the aqueous cleavage of the Si-N bond of Si(CH3)(NH2)2-NHSiH3 (a cluster model of SiCN) by H2PO4⁻, 3 further explicit waters, etchant at 1 mol/L, associative path by r2SCAN-D4/SMD//B3LYP-D4 (remark: this method missed its lab check; the change with temperature is unreliable; probably overstates the barrier, as another protonated group would leave first; ωB97M-V's Si-N barriers are far below those from measured etch rates) → lg(k/s⁻¹) per bond from Eyring theory at 80 °C and c(etchant) = 1 mol/L 7.0, lg(k/s⁻¹) per bond from Eyring theory at 160 °C and c(etchant) = 1 mol/L 6.8
5-coordinate surface site on α-AlF₃(011̄2), ligand transfer F* + B(CH3)3 → CH3* + BF(CH3)2, which hands CH3 to a top Al atom (originally bonded to 5 F), 1.92 nm² supercell by transition-state theory on ωB97M-V//r2SCAN+rVV10 (remark: r2SCAN+rVV10 missed its lab check on barriers; the products lie above the transition state) → log10 of the surface reaction rate constant in s⁻¹ at 150 °C, from the adsorbed state 4.4, log10 of the surface reaction rate constant in s⁻¹ at 250 °C, from the adsorbed state 5.9, log10 of the surface reaction rate constant in s⁻¹ at 350 °C, from the adsorbed state 7.0
Si–Ge bond cleavage in SiH₂(OH)-Ge(SiH₃)₃ (a cluster model of SiGe) by F⁻ in aqueous solution, associative pathway, 3 additional explicit waters, etchant concentration 1 mol/L by PBE0-D3(BJ)/SMD//B3LYP-D4 (remark: this method missed its lab check; ωB97M-V's barriers for Ge and SiGe are far above those from measured etch rates) → largest free energy barrier at 25 °C measured from the reactants or any preceding minimum 39.2 kJ mol⁻¹, lg(k/s⁻¹) per bond from Eyring theory at 25 °C and c(etchant) = 1 mol/L 5.9
rhodium aluminide (RhAl) in Pm3̄m, Br hopping between interstitial positions, rate-limiting transition state for 3D diffusion, Br with 4 Al and 2 Rh neighbors by r2SCAN meta-GGA → shortest bromine-aluminum distance 2.17 Å, shortest bromine-rhodium distance 2.23 Å, separation of the bromine atom from the closest ideal Br-neighboring aluminum lattice site 1.54 Å, jump length λ of the bromine atom 1.52 Å
β-gallium oxide in C2/m, Be–Zn defect pair (Be_Ga–Zn_Ga), most stable configuration of each charge state by HSE06 hybrid DFT (remark: the pair may not be bound; the supercell may bias an open shell's anisotropy; its two charges lie on unlike sites or axes; not checked against measurements) → Fermi level above EV at which the stable charge state changes between -1 and -2, for a hydrostatic volume change of -1.5% 1.836 eV, Fermi level above EV at which the stable charge state changes between -1 and -2, for a hydrostatic volume change of +1.5% 1.804 eV, ε(-1/-2) − E_VBM at -2% biaxial (001) strain 1.879 eV, ε(-1/-2) − E_VBM at +2% biaxial (001) strain 1.652 eV, (-1/-2) charge transition level above the VBM at -1% strain under uniaxial stress along [100] 1.831 eV, (-1/-2) charge transition level above the VBM at +1% strain under uniaxial stress along [100] 1.810 eV
α-Al2O3 in R-3c, C on Al's site next to Y on Al's site, charge -1 by r2SCAN meta-GGA → q_Bader(O) for one atom 1.1 Å from the defect center -1.40 e, q_Bader(O) for one atom 1.8 Å from the defect center -1.40 e, q_Bader(O) for one atom 2.1 Å from the defect center -1.54 e, q_Bader(O) for one atom 2.3 Å from the defect center -1.41 e, q_Bader(O) for one atom 2.4 Å from the defect center -1.64 e, q_Bader(O) for one atom 2.6 Å from the defect center -1.63 e
[Y(C₂H₄NO₂)₂(H₂O)₄]⁺(aq), dodecahedral, singlet, ligand bound by 2 amine N and 2 carboxyl O; ligand, in any protonation state: glycinate by B3LYP-D4/C-PCM with 12 explicit outer waters → average Y–O(carboxyl) bond length 2.333 Å, mean length of the Y–N bonds to the ligand's amine donors 2.529 Å, average Y–OH₂ bond length 2.424 Å, no. of H-bonds donated to outer H₂O 9, nHB accepted from outer-shell waters 7
bulk GaN (P63mc) in which lead occupies 6.25% of the gallium positions (impurity density 2.7×10²¹ cm⁻³), neutral dopants on a regular lattice, r2SCAN cell of the dopant-free crystal, SOC off by HSE06 on r2SCAN geometries (remark: not checked against measurements; its carriers are neither clearly free nor bound; the conduction band edge is ill-defined) → ΔE on doping (lowest sublevel of the split CB edge, majority spin) -1.524 eV, lowest majority-spin CBM sublevel spectral weight 51 %, 2nd-lowest majority-spin CBM sublevel shift (doped minus undoped) 0.646 eV, SW of the second-lowest conduction-band-edge sublevel, majority spin 47 %
amorphous In-Zn oxide (In:Zn = 1:2), Zn atom (bonded to 4 O at 1.90 to 2.01 Å), defect-free, quenched sample 3 by r2SCAN with semicore states (remark: such values missed their lab check; a learned potential made the glass) → ⁶⁷Zn NMR quadrupolar coupling parameter C_Q -17.1 MHz
clean RuAl(110), ordered monolayer of the thiol C11H25NS (R-SH → RS* + ½ H2, R = 11-aminoundecyl), 3.19 molecules per square nanometre, with 2 in the computational cell by BEEF-vdW on rev-vdW-DF2 geometries (remark: this kind of calculation missed its lab check; r2SCAN+rVV10's magnetism here may be an artefact; such changes were mostly too negative) → ΔWF upon coating -0.90 eV
Si(111) surface with each outermost Si atom capped by one F atom, Cl atom (in BCl2; bonded to B; one of 2 alike) of reacted BCl3 (split into BCl2F (with F from the slab, with no bond to the surface) and Cl (on Si)), at a coverage of 0.87/nm² by r2SCAN ΔSCF on r2SCAN+rVV10 geometries (remark: its lab check passed, but had no case like this; an idealized termination; other products may be lower) → Cl 2p3/2 binding energy (referenced to the vacuum level of the adsorbate-free surface, calibrated to one measured line) 206.09 eV
amorphous In-Ga-Zn oxide (In:Ga:Zn = 2:1:2), Zn atom (neighbours O at 2.03, 2.03 and 2.05 Å; H at 1.54 Å; nearest metal Zn at 2.67 Å; 1.54 Å from the defect) at an O vacancy with one H 2.2 Å away (charge -1; as H on metal; the missing O was bonded to 1 In and 3 Zn; the metals nearest to the vacant site are Zn at 1.5 Å, In at 1.9 Å, Zn at 2.4 Å, Zn at 2.5 Å and Zn at 3.7 Å) by LAK ΔSCF on r2SCAN geometries (remark: not checked against measurements; a learned potential made the glass; metals trap two of the electrons, and in HSE06 such forms are almost never as stable as charge +1; without the cell's charged background, about 0.2 eV higher per unit of positive charge) → Zn 2p binding energy relative to the average for zinc in the defect-free film 0.13 eV